Computed values

ZrFe6Al6 [Immm] was studied in r2SCAN meta-GGA, where its bulk modulus equals 126 GPa.
Within r2SCAN meta-GGA, Cr8 Ga1 S16 Zn3 [#160] is found to have a bulk modulus of 89 GPa.
C1 Mg2 O1 Sc6 [#225] was studied in r2SCAN meta-GGA, where its bulk modulus equals 88 GPa.
B1 Cs1 O3 Pb1 [#198] was studied in r2SCAN meta-GGA, where its bulk modulus equals 17 GPa.
Mg4 Pt5 Ti1 [#123] was studied in r2SCAN meta-GGA, where its bulk modulus equals 143 GPa.
Ba3TaP3O [Pnma] was studied in r2SCAN+rVV10, where its bulk modulus equals 46 GPa.
Within r2SCAN meta-GGA, Mg1 Pd4 Sc2 Zn1 [#166] is found to have a bulk modulus of 122 GPa.
Sc2Si [Pnma] was studied in r2SCAN meta-GGA, where its bulk modulus equals 84 GPa.
Within r2SCAN meta-GGA, In3 O6 Sn1 [#148] is found to have a bulk modulus of 152 GPa.
Within r2SCAN meta-GGA, As2 Ca1 La1 Pd2 [#164] is found to have a bulk modulus of 85 GPa.
As3 La4 [#220] was studied in r2SCAN+rVV10, where its bulk modulus equals 68 GPa.
Nd1 Rb1 Te2 [#166] was studied in r2SCAN+rVV10, where its bulk modulus equals 30 GPa.
Al2TeO6 [P321] was studied in r2SCAN meta-GGA, where its bulk modulus equals 212 GPa.
Within r2SCAN+rVV10, Ga1 In1 Te3 [#9] is found to have a bulk modulus of 28 GPa.
S4 Sn1 Ti2 [#12] was studied in r2SCAN meta-GGA, where its bulk modulus equals 55 GPa.
Ge1 Sc1 V1 [#139] was studied in r2SCAN meta-GGA, where its bulk modulus equals 97 GPa.